Computed values

Calculations on Cd1 Ga2 S2 Se2 (P1) (fixed MnGa2S2Se2 cell) with PET-OMat-S (machine-learned potential) yield a K0 of 43 GPa.

Calculations on C1 Ge5 Si8 (R3m) (-3% equibiaxial strain in (0001), other strain components zero) with MACE-MPA-0 (machine-learned potential) yield a strain energy per atom of 24.57 meV/atom and an average in-plane stress (σxx + σyy)/2 (tensile > 0) of -6.983 GPa.

Calculations on Al6 Cu1 Ir3 (P3m1) with rev-vdW-DF2 yield an electronic DOS in a window of about ±0.2 eV centered on the Fermi energy of 0.401 states/eV per atom.

With r2SCAN, we obtain for Cu6 Ni1 (C2/m) (uniaxial strain ∥ [010]: +0.75%) an average volume per atom of 11.3 Å³ per atom.

With PBEsol, we obtain for Ba3NbFe2S9 (P-3m1) (at 2 GPa) an average volume per atom of 20.2 Å³ per atom.

Calculations on Ge1 O6 Pb1 Se1 (P312) with r2SCAN yield an average volume per atom of 12.8 Å³ per atom.

With PBEsol, we obtain for Al1 Au5 (P4/mmm) an a-axis length of 3.447 Å, a lattice parameter c of 8.452 Å, a mass per unit volume of 16.73 g/cm³ and an average nearest-neighbor distance of 2.752 Å.

Calculations on As1 In4 N1 P2 (Pm) (-3% equibiaxial strain in (100), other strain components zero) with GFN1-xTB (tight binding) yield a strain energy per atom of 21.05 meV/atom and an average in-plane stress (σxx + σyy)/2 (tensile > 0) of -4.897 GPa.

With LDA (VWN), we obtain for Ta1 Te2 (Fmm2) an electronic DOS in a window of about ±0.2 eV centered on the Fermi energy of 0.911 states/eV per atom and an avg. Fermi velocity vF of 2.664 10⁵ m/s.

With HSE06+D3(BJ), we obtain for C5H4N2O2 (P2_1/m) (external pressure of 3 GPa) a lowest zone-center optical phonon frequency (negative if imaginary) of 56.97 cm-1.

Calculations on Cu2ZnGeS2Se2 (Fmm2) with PBEsol yield an average volume per atom of 19.8 Å³ per atom.

With PET-MAD-S 1.6 (machine-learned potential), we obtain for YScGa6 (P4/mmm) (remark: without LO-TO splitting) a maximum zone-center phonon frequency (no LO-TO splitting) of 229 cm-1.